DFT results

crystal	theory	result
F-43m AlSb(110) on I4/m Ba2CaWO6(112)	r²SCAN+rVV10	interface separation energy 1.17 J/m2; minimum interfacial distance 1.75 Å; interface dipole 1.24 eV
cubic TiN (100)/hexagonal NbN (101̄0) interface	r²SCAN+rVV10	interface separation energy 3.51 J/m2; minimum interfacial distance 2.04 Å; ΔΦ (film relative to the substrate) -2.82 eV
R3m GeTe(11-20) on Aea2 Si2CN4(100)	r²SCAN+rVV10	interface separation energy 0.637 J/m2; minimum interfacial distance 1.92 Å; interface dipole -0.849 eV
trigonal CaMg₂N₂ (0001)/γ-AgI (111)B interface	r²SCAN+rVV10	interface separation energy 0.533 J/m2; minimum interfacial distance 2.11 Å; interface dipole -1.46 eV